{"formula": "In5N4Sb", "sg": "No. 82", "xc": "PBEsol", "single-crystal elastic constant C44 [GPa]": 55.87, "isotropic Poisson ratio (VRH)": 0.334, "calculated Vickers hardness (empirical relation) [GPa]": 5.798, "v_L (polycrystal) [km/s]": 4.734, "polycrystalline shear wave velocity [km/s]": 2.362, "Debye temperature from elastic wave velocities [K]": 300.3}
{"formula": "BaSi2", "sg": "P6/mmm", "case": "-1% biaxial strain in the (11-20) plane", "xc": "rSCAN", "density of states within about 0.2 eV of the Fermi energy [states/eV per atom]": 0.585, "mean carrier speed at the Fermi energy [10⁵ m/s]": 5.841}
{"formula": "Cd2Zn5S5Te2", "sg": "No. 160", "xc": "HSE06", "theoretical minimum direct band gap [eV]": 1.028, "reciprocal of the direction-averaged inverse hole effective mass [mₑ]": 0.332}
{"formula": "KCa2TaO5", "sg": "Immm", "xc": "vdW-DF3-opt2", "theoretical electronic band gap [eV]": 3.1}
{"formula": "ScPO4", "sg": "Cmmm", "xc": "PET-OMAD-S (machine-learned potential)", "remark": "without LO-TO splitting", "highest optical phonon frequency at Γ [cm-1]": 860}
{"formula": "Gd2B", "sg": "No. 166", "xc": "HSE06", "softest optical mode frequency at q = 0 (negative if unstable) [cm-1]": 95.17}
{"formula": "Ca2Ag3La", "sg": "No. 123", "xc": "r2SCAN+rVV10", "density of states within about 0.2 eV of the Fermi energy [states/eV per atom]": 0.782}
{"formula": "LaCo2Ag", "sg": "P4/mmm", "xc": "SCAN+rVV10", "remark": "doubtful: it relaxed to a cell whose proportions differ from the given one's by over 8%", "net magnetization [Bohr magnetons per atom]": 0.7}
{"formula": "CdPb3S3Se", "sg": "No. 47", "xc": "r2SCAN", "volume per atom [Å^3/atom]": 26}
{"formula": "VIr2Rh", "sg": "No. 123", "xc": "PET-OMAD-S (machine-learned potential)", "volume per atom [Å^3/atom]": 14}
{"formula": "Au3TaSe4", "sg": "P-43m", "xc": "HSE06", "ΔH_f [eV per atom]": -0.4}
{"formula": "HfAl2Si", "sg": "No. 139", "xc": "PBEsol", "softest optical mode frequency at q = 0 (negative if unstable) [cm-1]": 130.6, "300 K lattice-scattering resistivity in the basal plane [μΩ-cm]": 22.48, "phonon contribution to the c-axis resistivity at 300 K [μΩ-cm]": 16.28, "λ_ep": 0.502, "electron MFP at 300 K [nm]": 6.711}
{"formula": "Ga2Se2Te", "sg": "No. 166", "case": "on the lattice of Sb2Se2Te", "xc": "MGGAC", "density of states within about 0.2 eV of the Fermi energy [states/eV per atom]": 0.353}
{"formula": "YPdSi2", "sg": "No. 166", "case": "on the lattice of YPdGe2", "xc": "HSE06", "density of states within about 0.2 eV of the Fermi energy [states/eV per atom]": 0.304, "mean carrier speed at the Fermi energy [10⁵ m/s]": 7.032}
{"formula": "Ba4Zr3O10", "sg": "No. 139", "xc": "r2SCAN", "volume per atom [Å^3/atom]": 16}
{"formula": "ordered GeS0.2Se0.6Te0.2", "sg": "No. 160", "xc": "PBEsol", "remark": "doubtful: it relaxed to a cell whose proportions differ from the given one's by over 8%", "reciprocal of the direction-averaged inverse hole effective mass [mₑ]": 0.257, "polycrystalline shear modulus in the Voigt-Reuss-Hill approximation [GPa]": 31.55, "modulus of elasticity (Hill average) [GPa]": 77.76, "single-crystal elastic constant C11 [GPa]": 116.1, "single-crystal elastic constant C12 [GPa]": 26.03}
{"formula": "ordered Zn0.75Cd0.25Sn2", "sg": "No. 221", "xc": "r2SCAN", "cell length a [Å]": 6.769, "ρ [g/cm^3]": 6.737, "mean nearest-neighbor separation [Å]": 2.910}
{"formula": "ordered Zr2Ge0.5Si0.5", "sg": "No. 97", "case": "-4.5% biaxial strain in the (100) plane, other dimensions held", "xc": "HISS", "density of states within about 0.2 eV of the Fermi energy [states/eV per atom]": 0.308, "E_strained − E_unstrained [meV atom⁻¹]": 92.96, "average in-plane normal stress (+ tensile, − compressive) [GPa]": -18.86}
{"formula": "CaFeO4", "sg": "I41/a", "xc": "r2SCAN", "remark": "without LO-TO splitting", "highest optical phonon frequency at Γ [cm-1]": 876}
{"formula": "SrMg2Ag3", "sg": "No. 191", "xc": "r2SCAN+SOC", "volume per atom [Å^3/atom]": 23}
{"formula": "MnCr2Te4", "sg": "No. 2", "xc": "PBEsol", "ρ [g/cm^3]": 6.968, "mean nearest-neighbor separation [Å]": 2.698, "cell length a [Å]": 3.954, "b [Å]": 6.811, "c lattice constant [Å]": 7.082, "mean first-shell distance ⟨R⟩ for the Te site [Å]": 2.729}
{"formula": "NbPtCu4", "sg": "No. 216", "case": "-1.6% biaxial strain in the (110) plane", "xc": "MACE-MPA-0 (machine-learned potential)", "volume per atom [Å^3/atom]": 13}
{"formula": "GeSb3", "sg": "No. 166", "xc": "LDA", "remark": "doubtful", "density of states within about 0.4 eV of the Fermi energy [states/eV per atom]": 0.368}
{"formula": "Sr2GeTe2F2", "sg": "No. 115", "xc": "PBEsol", "static dielectric constant ε_0": 15}